DFT results

Compound & Symmetry & Theory & Result \\
\hline
VMo3 & Fm-3m, No. 225 & DFT (r2SCAN) & interband ε2 at 0.5 eV 53; interband ε2 at 0.75 eV 28; interband ε2 at 1 eV 41; interband ε2 at 1.25 eV 39; interband ε2 at 1.5 eV 35; interband ε2 at 2 eV 28 \\
SrLa2Ge6 & P6/mmm, No. 191 & DFT (r2SCAN) & interband ε2 at 0.5 eV 35; interband ε2 at 0.75 eV 35; interband ε2 at 1 eV 43; interband ε2 at 1.25 eV 37; interband ε2 at 1.5 eV 26; interband ε2 at 2 eV 19 \\
Y5Sb4Te & I4/m, No. 87 & r2SCAN+rVV10 & interband ε2 at 3 eV 10; interband ε2 at 5 eV 11 \\
YCo2P2 & P4/nmm, No. 129 & DFT (r2SCAN) & interband ε2 at 0.5 eV 41; interband ε2 at 0.75 eV 29; interband ε2 at 1 eV 19; interband ε2 at 1.25 eV 18; interband ε2 at 1.5 eV 17; interband ε2 at 2 eV 15 \\
PtGa2Al6 & Immm, No. 71 & DFT (r2SCAN) & interband ε2 at 3 eV 28; interband ε2 at 5 eV 5.5 \\
Ni2AuSe3 & P-3m1, No. 164 & DFT (r2SCAN) & interband ε2 at 0.5 eV 29; interband ε2 at 0.75 eV 29; interband ε2 at 1 eV 29; interband ε2 at 1.25 eV 30; interband ε2 at 1.5 eV 35; interband ε2 at 2 eV 25 \\
Ta2Mn3Co & R-3m, No. 166 & DFT (r2SCAN) & interband ε2 at 0.5 eV 46; interband ε2 at 0.75 eV 35; interband ε2 at 1 eV 39; interband ε2 at 1.25 eV 42; interband ε2 at 1.5 eV 41; interband ε2 at 2 eV 31 \\
B2 ZrPd & Pm-3m & DFT (r2SCAN) & interband ε2 at 0.5 eV 42; interband ε2 at 0.75 eV 35; interband ε2 at 1 eV 20; interband ε2 at 1.25 eV 16; interband ε2 at 1.5 eV 16; interband ε2 at 2 eV 7.0 \\